First-principles data

1. cubic AlGa₇Sb₈ (F-43m, cubic): QSGW with the vertex Eg (QSGW with vertex corrections) 1.06 eV
2. chalcopyrite MgGeAs₂: QSGW with the vertex Eg (QSGW with vertex corrections) 1.86 eV, minimum vertical gap Eg,dir at the vertex-corrected QSGW level 1.86 eV